When the initial uptake of trichloro(cyclopentadienyl)hafnium with no inhibitor on Si(100)-(2×1):H with one H per dimer atom versus amorphous SiO2 with 4.1 OH nm⁻² (precursor pressure of 10 Pa) is calculated with transition-state theory on r2SCAN+rVV10 (no better than guessing on published processes) (remark: this method missed its lab check on sticking probabilities; first steps on ideal surfaces, not a film's selectivity; one patch of a glass that a learned potential made; the limits are for a further step that takes 1 s or no time; the slab has a lower form; this approach missed its lab check on selectivity; uptake on H-terminated Si may be too low; uptake on SiO2 may be too low), the lower limit of log10 of the uptake rate on H-terminated Si over that on SiO2 (150 °C) is -24.4, the lower limit of log10 of the uptake rate on H-terminated Si over that on SiO2 (250 °C) is -19.6, the lower limit of log10 of the uptake rate on H-terminated Si over that on SiO2 (350 °C) is -16.3, the upper limit of log10 of the uptake rate on H-terminated Si over that on SiO2 (150 °C) is -14.1, the upper limit of log10 of the uptake rate on H-terminated Si over that on SiO2 (250 °C) is -11.3 and the upper limit of log10 of the uptake rate on H-terminated Si over that on SiO2 (350 °C) is -9.3.